formula; space group; functional; remark; formation energy [eV/atom]; experiment
PbZnTe2; R-3m; PBEsol; -; -0.23; -
Pt₂LaZn; #123; PW91; -; -0.70; -
ordered In₀.₅Ga₀.₅Sb; #46; PBE; doubtful: it includes the strain energy of another functional's geometry; -0.11; -
NaAsSeTe; P3m1; AM05; -; -0.25; -
SnZrS₂Se₂; #10; rev-vdW-DF2; -; -0.89; -
Mo₂TiNbN₄; #47; AM05; -; -1.02; -
HfGeSi₂O₈; #35; AM05; -; -2.48; -
WPdGe; P-62m; PBE; -; 0.12; -
MgNiTi₄O₈; #216; PBEsol; -; -2.71; -
Ca₃SnS; #221; PET-OMAD-S (machine-learned potential); -; -1.16; -
In₂NP; #187; LDA; -; 0.64; -
lanthanum lutetium oxide; #167; r²SCAN; -; -3.74; -
ordered Hf₀.₈Zr₀.₂N; #166; LAK; doubtful: it includes the strain energy of another functional's geometry; -1.80; -
BaCaSn₂O₆; #123; LDA; -; -2.55; -
Sn4Pb9Si3; P3m1; MACE-MPA-0 (machine-learned potential); -; 0.31; -
ZnCuCo₄S₈; #216; PBE; -; -0.46; -
Hg₄SSeTe₂; #156; MACE-MPA-0 (machine-learned potential); -; -0.16; -
WVC₂; #25; PBEsol; -; -0.16; -
GeSSe; P-3m1; LDA; doubtful: it includes the strain energy of another functional's geometry; -0.25; -
Sn₄C₃Ge; #38; PBEsol; -; 0.79; -
B20 cobalt monosilicide; -; PET-OMat-S (machine-learned potential); -; -0.61; formation enthalpy -95.9 kJ/mol (298 K)
VNi3GeSi3; Pm; PBE; -; -0.33; -
Sn5S3Se7; P3m1; optB88-vdW; -; -0.34; -
Li₂Ag₄Se₃; #164; MACE-MPA-0 (machine-learned potential); doubtful: it includes the strain energy of another functional's geometry; -0.28; -
Fe₃CoPt₃Ni₅; #47; revPBE; doubtful: it includes the strain energy of another functional's geometry; -0.12; -
TiSTe; #186; MACE-MPA-0 (machine-learned potential); doubtful: it includes the strain energy of another functional's geometry; -0.92; -
YGaO3; C2/m; PBE; -; -2.72; -
MgHg₃Zn₄S₈; #6; SevenNet-0 (machine-learned potential); -; -0.60; -
SrSnBr₄; #129; rVV10; -; -1.61; -
NiAuSi4; P4/mmm; PET-OMat-S (machine-learned potential); -; -0.01; -
Ca₃FeCu₂Pb₃; #44; PBE; -; -0.19; -
Ti₂TaMoSe₈; #25; rev-vdW-DF2; -; -0.88; -